Calculated properties

Within r2SCAN meta-GGA, orthorhombic Au2Sc7Te2 in Imm2 is found to have an interband part of Im ε(ω) at a photon energy of 3 eV of 9.9 and an interband part of Im ε(ω) at a photon energy of 5 eV of 6.7.

monoclinic U(C2O4)2·2H2O in C2/c was studied in HSE06 hybrid DFT, where its calculated band gap E_g equals 3.17 eV.

Within r2SCAN meta-GGA, orthorhombic SnAgLa in Pnma is found to have an occupation n_5d per La atom of 2.1, an E_F-referenced center of mass of the occupied La 5d partial DOS of -2.23 eV, an occupation n_4f per La atom of 0.2, an E_F-referenced center of mass of the occupied La 4f partial DOS of -1.56 eV, an occupation n_4d per Ag atom of 9.7 and an E_F-referenced center of mass of the occupied Ag 4d partial DOS of -5.15 eV.

Within r²SCAN+U, rhombohedral PuCa3O6 in R-3 is found to have a μ_0M_s of 0.16 T.

monoclinic ZrCuTe2 in P21/m was studied in r²SCAN+rVV10, where its occupation n_3d per Cu atom equals 9.8, its E_F-referenced center of mass of the occupied Cu 3d partial DOS equals -3.11 eV, its occupation n_4d per Zr atom equals 3.1, its E_F-referenced center of mass of the occupied Zr 4d partial DOS equals -2.51 eV, its occupation n_5s per Te atom equals 1.8 and its E_F-referenced center of mass of the occupied Te 5s partial DOS equals -11.89 eV.

orthorhombic CuLaSrTe2S in Cmcm was studied in r²SCAN+rVV10, where its average volume per atom equals 27.9 Å³ per atom.

orthorhombic CoScSi3 in Cmmm was studied in r2SCAN meta-GGA, where its stiffness coefficient c44 equals 65.7 GPa, its stiffness coefficient c55 equals 66.2 GPa and its stiffness coefficient c66 equals 85.8 GPa.

Within r2SCAN meta-GGA, orthorhombic VBa2Se3F2 in Pnma is found to have an electron effective mass of 6.90 m0.